| formula | system | functional | remark | quadrupole coupling C_Q of ¹⁷O [MHz] | field-gradient asymmetry η |
|---|---|---|---|---|---|
| low-density amorphous structure of InGaZnO4 at 5.53 grams per cubic centimetre | O atom (neighbours Zn at 1.88 Å (which has 2 O), Zn at 1.89 Å (4 O), In at 2.14 Å (5 O); 3.3 Å from the defect) at an O vacancy (charge 0; the missing O was bonded to 2 In, 1 Ga and 1 Zn; nearest metals Zn at 1.5 Å, Ga at 1.6 Å, In at 2.3 Å, In at 2.6 Å and Zn at 3.8 Å) | HSE06 on r²SCAN geometries | such values missed their lab check; a learned potential made the glass | 5.17 | 0.29 |